{"compound": "HfGeO4", "space_group": "Cmmm", "method": "DFT-r2SCAN", "longest center-to-vertex distance in the Ge coordination polyhedron [angstrom]": 1.952}
{"compound": "fcc Au", "method": "AM05", "D(E) averaged from about 0.2 eV below to about 0.2 eV above EF [states/eV per atom]": 0.283, "avg. Fermi velocity vF [10⁵ m/s]": 13.40, "direction-averaged Drude plasma frequency [eV]": 8.962, "bulk resistivity × MFP, directional mean [10⁻¹⁶ Ω m²]": 8.334, "expt.": "plasma energy 9.06 eV (Drude fit to measured dielectric function)"}
{"compound": "ZnPtY2", "space_group": "#123", "method": "DFT-HSE06", "elastic stiffness coefficient c13 [GPa]": 53.67, "elastic stiffness coefficient c33 [GPa]": 108.6, "elastic stiffness coefficient c44 [GPa]": 41.19, "Poisson's ratio (Voigt–Reuss–Hill average)": 0.290, "longitudinal acoustic velocity (polycrystalline average) [km s⁻¹]": 4.015, "shear sound speed (polycrystalline) [km s⁻¹]": 2.184}
{"compound": "Bi3Hf4Zn4Sb", "space_group": "#107", "method": "PET-OMAD-S (machine-learned potential)", "volume per atom [Å3/atom]": 21.5}
{"compound": "LaAg4In2", "space_group": "I4/mmm", "method": "DFT-PBEsol", "heat of formation [eV atom⁻¹]": -0.25}
{"compound": "Zn4YSr", "space_group": "#71", "method": "DFT-PBEsol", "D(E) averaged from about 0.2 eV below to about 0.2 eV above EF [states/eV per atom]": 0.741, "G_VRH [GPa]": 27.31, "E_VRH [GPa]": 70.47, "Poisson's ratio (Voigt–Reuss–Hill average)": 0.290, "longitudinal acoustic velocity (polycrystalline average) [km s⁻¹]": 4.037, "shear sound speed (polycrystalline) [km s⁻¹]": 2.195}
{"compound": "ferroelectric NbLiO3", "space_group": "#161", "method": "revPBE0", "computed direct gap Eg,dir [eV]": 5.932, "expt.": "smallest direct gap 4.0 eV (single crystal, 298 K, direct transition)"}
{"compound": "In4AuCuSc6", "space_group": "#139", "system": "(001)-plane biaxial strain: +3%, cell clamped out of plane", "method": "DFT-r2SCAN", "remark": "without LO-TO splitting", "maximum zone-center phonon frequency (no LO-TO splitting) [cm^-1]": 220}